Calculated properties

At the r²SCAN level, Mg₂PdCuGe₂ (Ibam, No. 72) shows an ε″ (interband, 3 eV) of 8.9 and an ε″ (interband, 5 eV) of 7.4. According to r²SCAN+rVV10, NaMgSnCl₆ (P3̄1c, No. 163) has a magnetic polarization J of 0.052 T. According to r²SCAN, Mg2GaAl (P21/m) has a Ga–Al nearest-neighbor distance of 2.56 Å, a Mg–Ga nearest-neighbor distance of 2.77 Å and a Mg–Al nearest-neighbor distance of 2.80 Å. At the r²SCAN level, Ca₃LaIr (C2/m, No. 12) shows a La–Ir nearest-neighbor distance of 2.58 Å and a Ca–Ir nearest-neighbor distance of 2.85 Å. According to r²SCAN+rVV10, Na₃MnNp₂Te₆ (C2/m, No. 12) has a density of states at the Fermi level with spin-orbit coupling of 0.24 per eV per atom. At the HSE06 level, TlH₂SCl (Pmma, No. 51) shows a calculated direct band gap of 3.62 eV, a calculated energy gap including spin-orbit interaction of 3.23 eV and a calculated minimum vertical band gap in the presence of SOC of 3.23 eV. According to r²SCAN, Sr₃Ir₄Zn₄ (I4̄3m, No. 217) has a σ_abs/V for a small spherical nanoparticle in water at λ = 400–700 nm of 25 μm²/μm³ and a σ_abs/V for a small spherical nanoparticle in water at λ = 700–1350 nm of 3.3 μm²/μm³. According to r²SCAN+U, Co10Ge3O16 (R-3m) has an oxygen 2p occupation number per atom of 5.2 and an O 2p-band center vs. VBM (occupied states) of -3.72 eV.